First-principles data

When the reaction H* + H* → H2(g) (recombinative desorption) at two top atoms that face each other across a trough (Ge-H and Ge-H) on hydrogen-terminated Ge(110) surface (surface cell area 1.36 nm²) is calculated with rev-vdW-DF2//r2SCAN+rVV10 (remark: not checked against measurements), the reaction energy with products at infinite separation is 1.40 eV, the reaction energy to the adsorbed products, before desorption is 1.37 eV and the desorption energy of the volatile product is 0.03 eV.
We ran r²SCAN on C interstitial at the coincidence-site interface between Si-terminated CoSi<sub>2</sub>(111) and N-terminated WC-type TaN(0001) (most stable interstitial site, one solute atom per 0.86 nm², matched at 7:12 surface cells, rotated by 10.9°, TaN strained by -2.2% and -2.2%) (remark: not checked against measurements; an idealized interface, with no sites tried inside the TaN; it's nearly two separate defects in one place; a lower structure may exist; the clean interface may be only metastable) and found that its segregation energy from its most stable form, which pushes one Co off its site into an interstice, in bulk CoSi2 (negative if bound) is -2.44 eV.
We ran r²SCAN on an In atom (neighbours O at 2.03, 2.24, 2.28, 2.33 and 2.33 Å; H at 1.86 Å; nearest metal Ga at 3.15 Å; 1.86 Å from the defect) at interstitial H (charge -1; as H on metal; nearest metals In at 1.9 Å, In at 1.9 Å, Ga at 3.2 Å, Ga at 3.3 Å and Ga at 3.3 Å) in In-Ga-Zn oxide (amorphous, 3:1:1 metal atomic ratio) (remark: such values missed their lab check, which had only other elements; a learned potential made the glass; usually not the lowest form at this charge) and found that its ¹¹⁵In quadrupolar coupling constant C_Q is -242 MHz and its η (EFG) is 0.80.
We ran RPBE//r2SCAN+rVV10 on the reaction HF(g) → HF(surface, split or whole) on SrO-terminated, hydroxylated and reconstructed tetragonal SrTiO<sub>3</sub>(001) surface with two-Sr-bridging OH and lattice OH, after uptake of 3.3 HF per nm² (surface unit cell of 1.21 nm²) (remark: not checked against measurements) and found that its avg. reaction energy, zero to current coverage is -1.24 eV and its mean energy change of the reaction on going from 1.7 nm⁻² to this coverage is -1.19 eV.
When the reaction PH2* + H* → PH* + H2(g) (elimination from an adsorbed fragment; the group's H leaves with the other site's H) at two bonded surface atoms (Ge-PH2 and Ge-H) on otherwise H-covered Si(110) (1.25 nm² cell) is calculated with RPBE//r2SCAN+rVV10 (remark: not checked against measurements; the path's product lies well above the lowest), the reaction energy ΔE with the products at infinite separation is 1.82 eV, the reaction energy to the adsorbed products, before desorption is 1.83 eV and the energy of desorption of the volatile reaction product is -0.01 eV.
We ran HSE on N on O's site next to Y on Zr's site in HfZrO4 in Pc (polar orthorhombic phase, Hf and Zr in alternate (001) planes, charge +3, spin 1/2, on the O site with 1 Hf and 2 Zr at a mean 2.11 Å, about C1 symmetry, nucleus: Hf with 6 O at 1.98 to 2.24 Å and 1 N at 2.25 Å, 2.25 Å from the atom with the most spin) (remark: the isotropic part lacks core polarization) and found that its A<sub>iso</sub>(¹⁷⁷Hf) is -13.7 MHz and its ¹⁷⁷Hf anisotropic hyperfine parameter b (A∥ = a + 2b) is 4.94 MHz.
We ran HSE06 ΔSCF on a Si atom (bonded to 4 O at 1.56 to 1.77 Å; 2.7 Å from the defect's centre; 1.2 Å into the amorphous SiO2 from the interface) at an O vacancy (charge +2; 2.9 Å into the amorphous SiO2 from the interface) in a stack of amorphous Al2O3 on amorphous SiO2 (remark: atoms' shifts narrowly missed their lab check; one small model of the interface; the frozen core made Si's shifts 12% too large in test molecules) and found that its silicon 2p binding energy minus its average over the interior of the amorphous SiO<sub>2</sub> lacking the defect is 1.37 eV.
We ran HSE on an O vacancy with one H 2.2 Å away (charge 0; as H on metal; the missing O was bonded to 2 Ga and 1 Zn; the metals nearest to the vacant site are Ga at 1.9 Å, Zn at 2.5 Å, Ga at 2.7 Å, Zn at 3.1 Å and Zn at 3.2 Å) in In-Ga-Zn oxide (amorphous, 1:1:2 metal atomic ratio) (remark: not checked against measurements; a learned potential made the glass) and found that its energy with respect to the mean of the two adjacent charge states (positive means this state is never stable) is 1.17 eV.
When Ru<sub>2</sub>Al<sub>3</sub> in I4/mmm, No. 139 (Os<sub>2</sub>Al<sub>3</sub>-type, uniaxial tension along [110], other stress components relaxed) is calculated with r²SCAN (remark: this method missed its lab check; in r2SCAN an instability sets in before the peak), the ideal tensile strength (ITS, first local maximum in true stress) is 34.4 GPa and the normalised ideal strength σ<sub>id</sub>/E is 0.107.
When an In atom (bonded to 4 O; to 5 O without the defect; 3.25 Å from the defect) at an O vacancy holding one H (charge -1; as H on metal; the missing O was bonded to 1 Ga and 2 Zn; nearest metals Zn at 1.4 Å, Ga at 1.8 Å, Zn at 2.0 Å, Zn at 3.4 Å and In at 3.6 Å) in In-Ga-Zn oxide (amorphous, 1:1:4 metal atomic ratio) is calculated with r²SCAN (remark: not checked against measurements; a learned potential made the glass; it may ionize in a larger cell; metals trap two of the electrons, and in HSE06 such forms are almost never as stable as charge +1; without the cell's charged background, about 0.2 eV higher per unit of positive charge; with the core hole its sign may differ), the In 1s BE shift (initial state only) vs. mean In BE of the defect-free film is -0.39 eV and the initial-state In 1s core-level binding energy shift relative to the same atom in the defect-free structure is -0.03 eV.
When intact adsorbed Ta(NMe2)5 on bare GaAs(110) (coverage 0.74 per nm²) is calculated with r2SCAN on r2SCAN+rVV10 geometries, the adsorbate-induced VL shift vs. the surface before adsorption is -1.15 eV.
When a Sb-for-Te substitution in sphalerite ZnTe (net charge -1 per defect, number density 1 x 10^20/cm^3, scattering by free charge carriers excluded) is calculated with HSE06 (partly with r2SCAN force constants) + T-matrix and Boltzmann transport (remark: the same calculation in r2SCAN missed its lab check on dopants that give free carriers; the defect's scattering is probably a little low; the change in the bonds probably reaches beyond the atoms calculated), the κ<sub>L</sub> at 200 K is 27.0 W m⁻¹ K⁻¹, the κ<sub>L</sub> at 400 K is 12.0 W m⁻¹ K⁻¹ and the κ<sub>L</sub> at 600 K is 7.25 W m⁻¹ K⁻¹.